Calculated properties

a collision-limit estimate on CCSD(T)//PBE0-D3(BJ) with Lindemann falloff predicts that the gas-phase reaction RuI3 → RuI2 + I (remark: not checked against measurements; the program warned about an electronic state; spin-orbit coupling is treated only roughly) has an upper-limit log10 k (k in s⁻¹) at 300 °C with 100 Pa of N2 as bath gas of -2.6.